Simulation summary

freestanding (100)-oriented HfO2 thin film 6 cation layers thick, cut from the ferroelectric orthorhombic Pca2_1 phase, polar axis c, 1×2 cell, bare, doped with 1 La for Hf and 1 F for O per 51 Å² cell, dopants in the second cation layer; LDA on r²SCAN+rVV10 geometries (remark: the same calculation in r2SCAN+rVV10 missed its lab check); segregation energy from the film's middle (negative if favorable) -0.364 eV per La